Relaxed structures from a DFT study of N on C's site at the C core of the basal 90° Shockley partial in SiC (P63mc)

They can include metastable forms and reference structures, such as a clean host or a free molecule. Learned potentials proposed many of the starting structures, and made any amorphous part.

The defect in the dipole's cell (C447NSi448, charge +1), relaxed in r2SCAN:
896
Lattice="19.5304 -20.1947 -1.4829 17.7455 20.1947 1.5496 0 0 12.3107" pbc="T T T"
C 7 -2.959 -0.061
Si 5.303 -2.251 -0.064
C 19.088 -17.972 -0.019
Si 20.887 -17.346 -0.015
C 20.974 -15.452 0.003
C 15.683 -15.425 -0.008
Si 17.458 -14.801 -0.001
Si 22.767 -14.826 0.011
C 17.496 -12.909 0.017
C 22.81 -12.921 0.03
Si 15.735 -12.275 0.016
Si 21.038 -12.287 0.026
Si 26.383 -12.317 0.05
C 10.428 -10.405 0.023
C 15.737 -10.398 0.032
C 21.052 -10.393 0.041
Si 13.965 -9.777 0.032
Si 19.274 -9.763 0.04
Si 24.618 -9.751 0.05
C 8.651 -7.933 0.008
C 13.948 -7.902 0.048
Si 10.421 -7.332 0.031
C 10.411 -5.475 0.048
C 31.811 -5.323 0.03
Si 6.935 -4.829 -0.022
Si 28.181 -4.584 0.035
C 33.729 -2.816 0.001
C 28.17 -2.605 0.001
Si 31.965 -2.156 -0.016
C 26.397 -10.399 0.053
C 19.256 -7.867 0.055
C 24.618 -7.833 0.062
C 29.973 -7.832 0.051
Si 15.706 -7.267 0.056
Si 21.027 -7.234 0.061
Si 26.401 -7.185 0.063
C 15.663 -5.389 0.078
C 20.978 -5.342 0.079
C 26.387 -5.26 0.076
Si 12.145 -4.809 0.069
Si 17.407 -4.735 0.079
Si 22.745 -4.697 0.087
C 12.089 -2.918 0.097
C 17.302 -2.842 0.099
C 22.634 -2.801 0.113
Si 10.319 -2.369 0.145
Si 15.506 -2.232 0.101
Si 20.807 -2.189 0.105
Si 26.231 -2.081 0.122
C 15.28 -0.347 0.122
C 20.592 -0.305 0.122
Si 18.784 0.32 0.109
Si 13.419 0.261 0.16
Si 24.049 0.373 0.178
C 25.841 -0.222 0.284
C 9.777 -0.553 0.437
C 8.228 -0.553 1.164
C 29.616 -0.2 1.307
Si 4.676 0.301 1.438
Si 31.403 0.388 1.43
Si 18.234 -17.332 1.52
C 18.319 -15.442 1.536
Si 14.83 -14.773 1.532
Si 20.103 -14.812 1.543
Si 7.769 -7.334 1.543
C 7.781 -5.478 1.53
C 4.42 -2.876 1.481
C 30.993 -2.764 1.534
Si 7.871 -2.384 1.473
Si 2.694 -2.214 1.478
Si 34.66 -2.19 1.536
Si 29.207 -2.061 1.5
C 2.874 -0.317 1.457
C 34.856 -0.294 1.507
Si 36.665 0.332 1.521
C 4.897 2.191 1.47
C 31.58 2.274 1.504
Si 6.734 2.789 1.486
Si 33.355 2.884 1.519
Si 28.164 3.032 1.521
C 6.798 4.689 1.516
C 28.177 4.876 1.542
Si 29.946 5.459 1.54
C 12.204 9.768 1.547
Si 10.428 10.429 1.542
Si 15.774 10.4 1.548
C 15.798 12.304 1.531
C 21.102 12.289 1.539
Si 17.583 12.929 1.531
Si 22.873 12.9 1.542
Si 12.241 12.966 1.529
C 17.64 14.823 1.514
C 22.909 14.776 1.524
Si 14.097 15.479 1.508
Si 19.431 15.452 1.513
C 19.543 17.35 1.489
Si 17.799 17.993 1.485
C 23.642 -15.465 1.551
C 14.853 -12.893 1.552
C 20.147 -12.914 1.561
C 25.481 -12.941 1.585
Si 13.09 -12.266 1.552
Si 18.381 -12.284 1.559
Si 23.707 -12.294 1.574
C 13.086 -10.401 1.566
C 18.389 -10.397 1.575
C 23.724 -10.389 1.585
Si 11.313 -9.793 1.563
Si 16.616 -9.768 1.575
Si 21.942 -9.757 1.583
Si 27.291 -9.753 1.594
C 11.302 -7.93 1.57
C 16.596 -7.881 1.592
C 21.932 -7.853 1.597
C 27.297 -7.823 1.599
Si 13.058 -7.292 1.584
Si 18.359 -7.247 1.596
Si 23.71 -7.214 1.603
Si 29.08 -7.18 1.588
C 13.025 -5.419 1.605
C 18.308 -5.36 1.615
C 23.672 -5.313 1.62
C 29.093 -5.242 1.575
Si 9.545 -4.897 1.598
Si 14.762 -4.756 1.612
Si 20.065 -4.717 1.621
Si 25.45 -4.653 1.623
Si 30.923 -4.668 1.565
C 14.662 -2.864 1.635
C 19.952 -2.823 1.642
Si 18.143 -2.205 1.638
C 17.939 -0.319 1.648
C 10.486 2.093 1.632
C 15.934 2.194 1.622
C 21.254 2.231 1.632
C 26.428 2.397 1.627
Si 12.287 2.759 1.623
Si 17.699 2.834 1.62
Si 22.986 2.885 1.632
C 12.227 4.661 1.59
C 17.612 4.722 1.599
C 22.923 4.767 1.604
Si 8.611 5.284 1.565
Si 14.012 5.319 1.59
Si 19.376 5.366 1.598
Si 24.662 5.442 1.591
C 8.63 7.215 1.554
C 13.987 7.228 1.572
C 19.338 7.258 1.579
C 24.644 7.31 1.577
C 29.952 7.325 1.56
Si 12.199 7.851 1.562
Si 17.555 7.875 1.573
Si 22.869 7.905 1.577
Si 28.179 7.933 1.563
C 17.549 9.767 1.555
C 22.858 9.776 1.563
Si 21.089 10.403 1.557
Si 26.398 10.397 1.566
C 9.556 -3.065 1.657
C 25.359 -2.749 1.658
Si 12.872 -2.264 1.651
Si 23.496 -2.161 1.656
C 12.554 -0.386 1.713
C 23.229 -0.279 1.703
Si 16.119 0.303 1.654
Si 21.427 0.341 1.664
Si 10.67 0.2 1.837
Si 26.616 0.553 1.847
Si 7.468 0.212 2.799
Si 28.816 0.558 2.784
C 5.593 -0.355 2.919
C 7.005 -2.974 3.024
Si 5.324 -2.25 3.005
C 32.198 -0.265 2.997
Si 2.039 0.323 2.997
Si 34.017 0.351 3.04
C 7.665 2.112 2.996
C 2.217 2.215 3.008
C 29.004 2.396 3.04
Si 4.031 2.834 3.01
Si 30.763 2.951 3.044
Si 16.775 15.462 3.05
C 16.884 17.361 3.029
C 19.085 -17.97 3.059
Si 20.884 -17.342 3.063
C 15.68 -15.424 3.07
C 20.971 -15.449 3.081
Si 17.457 -14.8 3.077
Si 22.764 -14.823 3.089
C 17.495 -12.909 3.095
C 22.808 -12.919 3.108
Si 15.734 -12.275 3.094
Si 21.037 -12.286 3.104
Si 26.385 -12.316 3.128
C 10.429 -10.405 3.1
C 15.735 -10.398 3.109
C 21.052 -10.392 3.118
C 26.398 -10.398 3.131
Si 13.964 -9.776 3.108
Si 19.274 -9.762 3.117
Si 24.619 -9.751 3.127
C 8.649 -7.939 3.087
C 13.945 -7.899 3.121
C 19.257 -7.867 3.132
C 24.618 -7.833 3.139
C 29.972 -7.831 3.128
Si 10.422 -7.344 3.113
Si 15.703 -7.261 3.129
Si 21.028 -7.234 3.138
Si 26.4 -7.186 3.141
C 10.416 -5.496 3.134
C 15.655 -5.378 3.147
C 31.809 -5.32 3.108
Si 6.934 -4.844 3.06
Si 12.146 -4.815 3.149
Si 28.18 -4.59 3.111
C 33.723 -2.812 3.08
C 28.167 -2.611 3.076
Si 31.955 -2.158 3.062
C 34.19 2.239 3.06
Si 9.532 2.691 3.139
C 9.519 4.624 3.117
C 14.933 4.703 3.134
C 20.278 4.74 3.142
C 25.547 4.838 3.133
C 30.807 4.819 3.075
Si 5.916 5.34 3.052
Si 11.314 5.288 3.123
Si 16.707 5.349 3.133
Si 22.03 5.389 3.138
Si 27.3 5.476 3.09
C 11.306 7.212 3.104
C 16.67 7.248 3.115
C 21.997 7.274 3.119
C 27.295 7.334 3.101
Si 9.527 7.858 3.093
Si 14.881 7.865 3.108
Si 20.218 7.887 3.115
Si 25.52 7.925 3.112
C 9.535 9.783 3.082
C 14.88 9.766 3.09
C 20.208 9.77 3.098
C 25.513 9.784 3.106
Si 13.103 10.408 3.084
Si 18.436 10.402 3.092
Si 23.739 10.397 3.1
C 13.125 12.322 3.07
C 18.456 12.298 3.074
C 23.742 12.27 3.085
Si 14.918 12.938 3.068
Si 20.233 12.92 3.075
C 14.972 14.837 3.051
C 20.285 14.808 3.057
Si 22.065 15.425 3.058
C 20.98 -5.341 3.155
C 26.386 -5.261 3.153
Si 17.403 -4.731 3.154
Si 22.747 -4.697 3.164
C 12.09 -2.932 3.186
C 17.292 -2.838 3.172
C 22.637 -2.799 3.192
Si 10.324 -2.396 3.227
Si 15.494 -2.224 3.174
Si 20.809 -2.189 3.182
Si 26.233 -2.093 3.196
C 15.263 -0.339 3.192
C 20.599 -0.304 3.199
Si 13.424 0.273 3.225
Si 18.789 0.323 3.182
Si 24.042 0.378 3.249
C 13.241 2.165 3.168
C 18.612 2.214 3.162
C 23.871 2.265 3.179
Si 15.018 2.811 3.159
Si 20.36 2.855 3.164
Si 25.568 2.983 3.157
C 25.848 -0.224 3.349
C 9.899 -0.564 3.522
C 8.31 -0.548 4.221
C 29.527 -0.195 4.398
Si 7.896 -2.38 4.542
C 2.918 -0.316 4.519
Si 4.751 0.296 4.485
Si 31.394 0.404 4.521
C 4.924 2.188 4.536
Si 6.768 2.769 4.543
C 17.979 19.89 4.546
Si 18.234 -17.331 4.597
C 23.645 -15.468 4.622
C 18.319 -15.441 4.614
Si 14.83 -14.773 4.612
Si 20.102 -14.81 4.621
C 14.853 -12.894 4.63
C 20.146 -12.913 4.639
Si 13.09 -12.266 4.63
Si 18.38 -12.283 4.637
C 13.087 -10.403 4.643
Si 11.314 -9.797 4.643
Si 7.769 -7.337 4.623
C 7.784 -5.482 4.611
Si 30.92 -4.667 4.643
C 4.434 -2.87 4.555
C 30.984 -2.756 4.613
Si 2.707 -2.212 4.552
Si 34.659 -2.189 4.614
Si 29.188 -2.077 4.585
C 34.857 -0.293 4.581
Si 36.664 0.333 4.598
C 31.569 2.281 4.585
Si 33.354 2.886 4.599
Si 28.171 3.026 4.597
C 6.81 4.678 4.586
C 28.177 4.868 4.621
Si 8.62 5.282 4.641
Si 29.946 5.457 4.618
C 8.632 7.215 4.632
C 13.99 7.234 4.65
C 29.951 7.323 4.638
Si 12.202 7.856 4.642
Si 28.18 7.933 4.64
C 12.205 9.771 4.626
C 17.55 9.769 4.634
C 22.858 9.774 4.642
Si 10.429 10.431 4.62
Si 15.774 10.402 4.627
Si 21.088 10.401 4.635
Si 26.398 10.393 4.645
C 15.798 12.306 4.61
C 21.1 12.287 4.617
Si 17.583 12.929 4.61
Si 22.872 12.894 4.621
Si 12.241 12.967 4.607
C 17.64 14.822 4.593
C 22.908 14.769 4.603
Si 14.095 15.48 4.586
Si 19.431 15.451 4.592
C 19.542 17.348 4.571
Si 17.798 17.993 4.566
C 25.482 -12.944 4.659
Si 23.708 -12.295 4.65
C 18.389 -10.396 4.652
C 23.724 -10.39 4.663
Si 16.615 -9.767 4.651
Si 21.943 -9.757 4.661
Si 27.291 -9.753 4.672
C 11.305 -7.936 4.652
C 16.595 -7.879 4.665
C 21.933 -7.853 4.675
C 27.297 -7.823 4.677
Si 13.06 -7.296 4.662
Si 18.359 -7.247 4.672
Si 23.71 -7.214 4.681
Si 29.08 -7.181 4.666
C 13.03 -5.425 4.682
C 18.308 -5.359 4.688
C 23.674 -5.312 4.698
C 29.092 -5.244 4.653
Si 9.549 -4.906 4.679
Si 14.765 -4.757 4.69
Si 20.066 -4.718 4.696
Si 25.452 -4.654 4.703
C 9.568 -3.077 4.742
C 14.67 -2.865 4.713
C 19.954 -2.823 4.715
C 25.367 -2.746 4.739
Si 12.886 -2.264 4.73
Si 18.146 -2.205 4.709
Si 23.502 -2.162 4.735
C 17.949 -0.319 4.715
Si 16.137 0.305 4.714
Si 21.435 0.342 4.742
C 10.512 2.085 4.719
C 15.947 2.198 4.699
C 21.258 2.231 4.71
C 26.436 2.388 4.705
Si 12.308 2.765 4.703
Si 17.707 2.837 4.697
Si 22.989 2.887 4.711
C 12.236 4.667 4.669
C 17.617 4.725 4.677
C 22.924 4.767 4.682
Si 14.02 5.326 4.668
Si 19.379 5.368 4.676
Si 24.663 5.441 4.67
C 19.34 7.259 4.657
C 24.645 7.309 4.655
Si 17.557 7.878 4.651
Si 22.869 7.903 4.656
C 12.601 -0.38 4.795
C 23.249 -0.277 4.785
Si 26.561 0.56 4.889
Si 10.725 0.19 4.956
Si 7.512 0.213 5.888
C 5.627 -0.353 5.995
Si 28.896 0.569 5.953
C 19.089 -17.97 6.133
Si 20.888 -17.344 6.136
C 15.682 -15.423 6.148
Si 6.944 -4.832 6.139
C 7.027 -2.957 6.104
Si 5.34 -2.245 6.081
Si 31.958 -2.157 6.14
C 32.21 -0.263 6.065
Si 2.059 0.323 6.06
Si 34.022 0.351 6.111
C 7.683 2.11 6.071
C 2.224 2.215 6.078
C 34.19 2.239 6.136
C 28.995 2.396 6.132
Si 4.04 2.83 6.076
Si 30.769 2.954 6.135
Si 5.919 5.335 6.122
C 13.125 12.323 6.148
Si 14.918 12.939 6.146
C 14.971 14.838 6.129
C 20.289 14.81 6.135
Si 22.071 15.428 6.135
Si 16.775 15.462 6.128
C 16.883 17.361 6.107
C 20.974 -15.45 6.156
Si 17.458 -14.8 6.155
Si 22.767 -14.826 6.163
C 17.496 -12.909 6.173
C 22.81 -12.921 6.184
Si 15.735 -12.275 6.172
Si 21.038 -12.287 6.181
Si 26.384 -12.316 6.203
C 10.429 -10.406 6.179
C 15.737 -10.399 6.186
C 21.052 -10.392 6.196
C 26.398 -10.398 6.208
Si 13.966 -9.779 6.185
Si 19.274 -9.763 6.194
Si 24.619 -9.751 6.205
C 8.651 -7.937 6.168
C 13.949 -7.904 6.197
C 19.257 -7.867 6.208
C 24.618 -7.833 6.217
C 29.972 -7.831 6.207
Si 10.425 -7.345 6.194
Si 15.705 -7.264 6.205
Si 21.028 -7.234 6.215
Si 26.401 -7.186 6.219
C 10.421 -5.496 6.216
C 15.662 -5.383 6.221
C 20.98 -5.342 6.232
C 26.388 -5.262 6.232
C 31.809 -5.32 6.185
Si 12.154 -4.822 6.225
Si 17.409 -4.734 6.229
Si 22.747 -4.697 6.241
Si 28.183 -4.595 6.193
C 17.307 -2.842 6.245
C 33.723 -2.813 6.157
C 28.175 -2.62 6.162
Si 15.517 -2.226 6.245
C 13.262 2.166 6.245
C 18.614 2.214 6.241
Si 9.552 2.68 6.22
Si 15.03 2.816 6.236
Si 20.361 2.855 6.243
C 9.526 4.619 6.196
C 14.939 4.707 6.212
C 20.278 4.74 6.22
C 25.55 4.836 6.209
C 30.804 4.819 6.156
Si 11.318 5.289 6.201
Si 16.711 5.352 6.212
Si 22.03 5.389 6.218
Si 27.302 5.477 6.17
C 11.308 7.213 6.182
C 16.671 7.25 6.193
C 21.997 7.273 6.198
C 27.296 7.334 6.178
Si 9.528 7.861 6.169
Si 14.883 7.867 6.187
Si 20.219 7.887 6.194
Si 25.52 7.924 6.19
C 9.536 9.784 6.159
C 14.881 9.767 6.169
C 20.208 9.77 6.177
C 25.513 9.784 6.185
Si 13.103 10.409 6.163
Si 18.437 10.403 6.171
Si 23.739 10.396 6.179
C 18.457 12.299 6.152
C 23.742 12.268 6.164
Si 20.235 12.921 6.153
C 12.108 -2.94 6.261
C 22.638 -2.801 6.267
Si 10.346 -2.399 6.303
Si 20.811 -2.191 6.257
Si 26.255 -2.099 6.278
C 15.316 -0.34 6.254
C 20.603 -0.305 6.273
Si 13.505 0.273 6.275
Si 18.795 0.322 6.255
Si 24.066 0.388 6.33
C 23.877 2.267 6.257
Si 25.575 2.981 6.256
C 25.935 -0.217 6.44
C 9.954 -0.564 6.628
C 8.354 -0.529 7.337
C 29.615 -0.201 7.485
C 4.437 -2.866 7.627
Si 7.92 -2.358 7.63
Si 2.709 -2.211 7.625
C 2.917 -0.315 7.589
Si 4.748 0.298 7.551
Si 31.418 0.392 7.603
C 4.921 2.189 7.604
Si 6.759 2.774 7.609
C 19.547 17.35 7.644
Si 17.803 17.994 7.64
C 17.99 19.891 7.615
Si 18.237 -17.332 7.674
C 23.646 -15.47 7.699
C 18.321 -15.442 7.691
Si 14.831 -14.772 7.69
Si 20.104 -14.812 7.698
C 14.855 -12.892 7.708
C 20.148 -12.914 7.716
C 25.482 -12.945 7.736
Si 13.091 -12.265 7.708
Si 18.382 -12.284 7.715
Si 23.708 -12.296 7.728
C 13.088 -10.402 7.721
C 18.39 -10.397 7.73
C 23.724 -10.39 7.74
Si 11.314 -9.796 7.721
Si 16.616 -9.769 7.728
Si 21.943 -9.757 7.738
Si 27.291 -9.754 7.75
C 11.307 -7.935 7.732
C 16.597 -7.882 7.742
Si 7.772 -7.326 7.702
Si 13.065 -7.303 7.738
Si 18.36 -7.248 7.749
Si 29.081 -7.182 7.745
C 7.791 -5.465 7.692
C 29.094 -5.244 7.734
Si 30.924 -4.669 7.723
C 30.995 -2.763 7.692
Si 34.661 -2.189 7.69
Si 29.209 -2.071 7.666
C 34.862 -0.293 7.653
Si 36.669 0.333 7.668
C 31.578 2.277 7.664
Si 33.357 2.886 7.678
Si 28.162 3.035 7.699
C 6.808 4.681 7.656
C 12.238 4.663 7.745
C 28.177 4.876 7.7
Si 8.616 5.29 7.708
Si 14.02 5.323 7.746
Si 24.664 5.44 7.75
Si 29.947 5.46 7.701
C 8.63 7.219 7.706
C 13.99 7.231 7.727
C 19.339 7.259 7.736
C 24.645 7.308 7.732
C 29.952 7.325 7.716
Si 12.201 7.853 7.72
Si 17.556 7.877 7.731
Si 22.869 7.903 7.734
Si 28.18 7.933 7.719
C 12.205 9.769 7.704
C 17.55 9.768 7.713
C 22.859 9.775 7.721
Si 10.429 10.43 7.698
Si 15.774 10.401 7.707
Si 21.09 10.403 7.713
Si 26.398 10.395 7.724
C 15.798 12.305 7.688
C 21.103 12.29 7.695
Si 17.584 12.929 7.688
Si 22.875 12.899 7.698
Si 12.241 12.967 7.684
C 17.642 14.823 7.67
C 22.915 14.776 7.681
Si 14.096 15.48 7.664
Si 19.433 15.453 7.669
C 21.932 -7.852 7.752
C 27.297 -7.824 7.755
Si 23.71 -7.214 7.758
C 13.042 -5.437 7.754
C 18.311 -5.362 7.765
C 23.674 -5.312 7.775
Si 9.56 -4.892 7.76
Si 14.777 -4.767 7.765
Si 20.067 -4.719 7.774
Si 25.452 -4.652 7.78
C 9.592 -3.058 7.829
C 14.701 -2.877 7.783
C 19.958 -2.825 7.793
C 25.367 -2.745 7.811
Si 12.93 -2.282 7.792
Si 18.153 -2.208 7.786
Si 23.504 -2.163 7.81
C 12.722 -0.395 7.81
C 17.963 -0.322 7.793
Si 16.158 0.302 7.789
Si 21.438 0.341 7.815
C 10.534 2.062 7.811
C 15.946 2.194 7.781
C 21.258 2.23 7.787
C 26.433 2.395 7.796
Si 12.318 2.763 7.781
Si 17.706 2.835 7.778
Si 22.99 2.884 7.794
C 17.616 4.724 7.756
C 22.924 4.766 7.76
Si 19.379 5.367 7.755
C 23.258 -0.279 7.854
Si 10.92 0.168 7.992
Si 26.641 0.557 8.054
Si 7.471 0.236 9.007
Si 28.838 0.558 8.994
C 5.595 -0.347 9.069
C 32.231 -0.266 9.146
Si 2.052 0.322 9.131
C 7.654 2.131 9.14
C 19.091 -17.971 9.211
Si 20.889 -17.346 9.214
C 20.975 -15.452 9.234
C 15.684 -15.424 9.225
Si 17.459 -14.801 9.233
Si 22.768 -14.827 9.242
Si 15.736 -12.275 9.25
C 8.653 -7.933 9.244
Si 6.948 -4.808 9.219
C 7.03 -2.92 9.185
C 33.73 -2.815 9.234
C 28.173 -2.605 9.237
Si 5.33 -2.236 9.155
Si 31.965 -2.157 9.219
Si 34.031 0.349 9.19
C 2.224 2.214 9.153
C 34.196 2.238 9.213
C 29.01 2.402 9.208
Si 4.039 2.828 9.15
Si 30.768 2.952 9.213
C 30.809 4.821 9.233
Si 5.919 5.334 9.197
Si 9.527 7.856 9.247
C 9.536 9.781 9.237
C 14.879 9.762 9.248
Si 13.103 10.407 9.241
Si 18.438 10.403 9.249
C 13.125 12.322 9.226
C 18.459 12.299 9.23
C 23.745 12.275 9.242
Si 14.918 12.938 9.223
Si 20.236 12.923 9.23
C 14.972 14.837 9.206
C 20.291 14.812 9.211
Si 22.073 15.433 9.211
Si 16.775 15.462 9.204
C 16.885 17.361 9.182
C 17.497 -12.909 9.25
C 22.81 -12.922 9.262
Si 21.039 -12.288 9.259
Si 26.383 -12.317 9.281
C 10.429 -10.405 9.257
C 15.738 -10.398 9.264
C 21.052 -10.393 9.274
C 26.398 -10.399 9.286
Si 13.966 -9.778 9.264
Si 19.274 -9.763 9.272
Si 24.619 -9.751 9.283
C 13.949 -7.902 9.279
C 19.256 -7.867 9.287
C 24.618 -7.833 9.295
C 29.973 -7.833 9.285
Si 10.425 -7.339 9.272
Si 15.708 -7.269 9.283
Si 21.028 -7.234 9.294
Si 26.401 -7.185 9.297
C 10.427 -5.488 9.294
C 15.667 -5.392 9.3
C 20.979 -5.342 9.311
C 26.387 -5.259 9.309
C 31.811 -5.323 9.263
Si 12.171 -4.837 9.296
Si 17.412 -4.738 9.308
Si 22.746 -4.697 9.319
Si 28.182 -4.586 9.27
C 12.152 -2.976 9.323
C 17.314 -2.847 9.324
C 22.638 -2.8 9.344
Si 15.526 -2.238 9.327
Si 20.81 -2.191 9.336
C 15.342 -0.351 9.33
Si 13.528 0.251 9.338
Si 18.791 0.319 9.338
C 13.243 2.135 9.327
C 18.612 2.211 9.32
C 23.87 2.263 9.338
Si 9.507 2.707 9.264
Si 15.018 2.803 9.32
Si 20.36 2.853 9.322
Si 25.567 2.982 9.331
C 9.511 4.631 9.257
C 14.929 4.694 9.291
C 20.278 4.738 9.298
C 25.545 4.84 9.29
Si 11.309 5.277 9.276
Si 16.704 5.345 9.291
Si 22.03 5.388 9.296
Si 27.298 5.479 9.25
C 11.306 7.205 9.26
C 16.667 7.244 9.271
C 21.997 7.273 9.276
C 27.295 7.336 9.256
Si 14.878 7.859 9.266
Si 20.219 7.887 9.272
Si 25.52 7.926 9.268
C 20.209 9.771 9.255
C 25.513 9.785 9.263
Si 23.74 10.401 9.257
Si 10.431 -2.37 9.356
Si 26.234 -2.081 9.36
C 20.603 -0.306 9.35
Si 24.057 0.373 9.419
N 10.501 -0.61 9.505
C 25.849 -0.222 9.526
C 29.623 -0.197 10.549
C 8.048 -0.403 10.618
Si 4.711 0.296 10.635
C 4.428 -2.865 10.703
Si 7.882 -2.296 10.728
Si 2.7 -2.212 10.702
Si 29.21 -2.057 10.738
C 2.893 -0.316 10.665
C 34.867 -0.294 10.734
Si 36.67 0.332 10.747
Si 31.411 0.387 10.671
C 4.911 2.185 10.688
C 31.583 2.275 10.74
Si 6.746 2.776 10.7
C 6.803 4.681 10.738
C 17.642 14.823 10.746
Si 14.098 15.479 10.742
Si 19.433 15.453 10.744
C 19.546 17.35 10.718
Si 17.802 17.994 10.715
C 17.987 19.891 10.689
Si 18.237 -17.333 10.752
C 23.644 -15.469 10.779
C 18.322 -15.443 10.769
Si 14.831 -14.773 10.766
Si 20.105 -14.813 10.776
C 14.854 -12.893 10.785
C 20.148 -12.914 10.794
C 25.482 -12.944 10.815
Si 13.091 -12.265 10.785
Si 18.382 -12.284 10.793
Si 23.707 -12.296 10.806
C 13.088 -10.401 10.8
C 18.39 -10.397 10.808
C 23.724 -10.39 10.818
Si 11.314 -9.795 10.799
Si 16.616 -9.768 10.808
Si 21.942 -9.757 10.816
Si 27.29 -9.754 10.827
C 11.306 -7.934 10.809
C 16.596 -7.881 10.823
C 21.932 -7.853 10.831
C 27.297 -7.824 10.833
Si 7.775 -7.32 10.776
Si 13.063 -7.299 10.822
Si 18.359 -7.248 10.829
Si 23.71 -7.214 10.836
Si 29.08 -7.18 10.822
C 7.794 -5.457 10.764
C 13.038 -5.429 10.844
C 18.309 -5.361 10.847
C 29.094 -5.241 10.81
Si 9.553 -4.855 10.819
Si 14.785 -4.781 10.846
Si 30.924 -4.667 10.799
C 30.996 -2.763 10.768
Si 34.664 -2.19 10.768
C 10.347 2.016 10.841
Si 12.237 2.665 10.849
Si 33.357 2.884 10.755
Si 28.164 3.031 10.765
C 12.199 4.607 10.821
C 17.613 4.719 10.833
C 22.922 4.766 10.838
C 28.177 4.876 10.777
Si 8.611 5.283 10.789
Si 13.996 5.294 10.823
Si 19.377 5.365 10.832
Si 24.661 5.443 10.827
Si 29.946 5.459 10.777
C 8.629 7.214 10.785
C 13.979 7.213 10.805
C 19.338 7.257 10.813
C 24.643 7.311 10.81
C 29.952 7.326 10.794
Si 12.197 7.849 10.797
Si 17.554 7.875 10.807
Si 22.869 7.906 10.811
Si 28.179 7.934 10.797
C 12.204 9.766 10.782
C 17.549 9.767 10.789
C 22.859 9.778 10.798
Si 10.428 10.428 10.776
Si 15.774 10.4 10.783
Si 21.091 10.406 10.791
Si 26.399 10.397 10.801
C 15.798 12.304 10.765
C 21.106 12.294 10.773
Si 17.583 12.929 10.765
Si 22.879 12.907 10.776
Si 12.241 12.966 10.762
C 22.92 14.787 10.758
C 23.672 -5.312 10.853
Si 20.066 -4.718 10.853
Si 25.45 -4.651 10.858
C 9.576 -2.987 10.858
C 14.716 -2.906 10.867
C 19.955 -2.824 10.873
C 25.36 -2.748 10.892
Si 12.945 -2.328 10.87
Si 18.148 -2.208 10.87
Si 23.497 -2.159 10.89
C 12.904 -0.493 10.891
C 17.948 -0.322 10.881
C 23.229 -0.279 10.938
Si 9.813 0.158 10.925
Si 16.132 0.297 10.884
Si 21.429 0.339 10.899
C 15.94 2.189 10.861
C 21.253 2.23 10.866
C 26.43 2.394 10.867
Si 17.702 2.831 10.856
Si 22.986 2.883 10.869
Si 26.626 0.549 11.107
Si 28.829 0.551 12.044
Si 7.249 0.239 12.139
C 5.471 -0.353 12.202
C 32.23 -0.266 12.222
Si 2.045 0.321 12.219
C 2.221 2.212 12.235
Si 4.034 2.828 12.237
Si 34.028 0.348 12.267
C 7.6 2.123 12.262
C 34.197 2.238 12.291
C 29.006 2.397 12.279
Si 30.765 2.949 12.283
C 9.502 4.617 12.348
C 30.809 4.819 12.309
Si 5.917 5.336 12.281
Si 27.298 5.478 12.324
C 11.303 7.201 12.335
C 16.666 7.243 12.347
C 27.294 7.336 12.334
Si 9.526 7.855 12.325
Si 14.877 7.857 12.339
Si 20.218 7.887 12.348
Si 25.52 7.926 12.345
C 9.535 9.78 12.315
C 14.879 9.761 12.322
C 20.208 9.771 12.331
C 25.513 9.786 12.34
Si 13.102 10.406 12.317
Si 18.437 10.403 12.325
Si 23.741 10.403 12.334
C 13.125 12.321 12.303
C 18.458 12.299 12.307
C 23.747 12.279 12.318
Si 14.918 12.938 12.301
Si 20.235 12.923 12.307
C 14.973 14.836 12.284
C 20.288 14.812 12.288
Si 22.069 15.433 12.288
Si 16.776 15.462 12.282
C 16.887 17.361 12.259
C 13.215 2.141 12.401
C 18.61 2.212 12.398
C 23.868 2.263 12.413
Si 9.477 2.686 12.377
Si 15.003 2.798 12.388
Si 20.358 2.853 12.399
Si 25.566 2.981 12.398
C 14.923 4.691 12.367
C 20.276 4.739 12.375
C 25.545 4.84 12.365
Si 11.303 5.27 12.352
Si 16.7 5.343 12.365
Si 22.029 5.389 12.372
C 21.996 7.274 12.353
C 17.982 19.89 13.773
